DFT results

Compound  Space group  System  Theory  Remark  Electron effective mass m* [m_e]
ordered PbHf0.5Ti0.5O3  Pmm2  under biaxial strain of -1.2% in the (100) plane  PBE  doubtful  1.12